Calculated properties

Calculations on Ga6P5As in C222 with GFN1-xTB (tight binding) yield a minimum optical phonon frequency ω_min at the Γ point (imaginary modes negative) of 77.65 1/cm.
With rev-vdW-DF2, we obtain for Ge2O3 in Cmcm a minimum optical phonon frequency ω_min at the Γ point (imaginary modes negative) of -45.33 1/cm.
Calculations on MoP in P-6m2 (-1% biaxial strain in the (10-10) plane) with PBE yield a minimum optical phonon frequency ω_min at the Γ point (imaginary modes negative) of 401.7 1/cm.
Calculations on Li2AuGa in F-43m (at 5 GPa) with r2SCAN yield a minimum optical phonon frequency ω_min at the Γ point (imaginary modes negative) of 150.6 1/cm.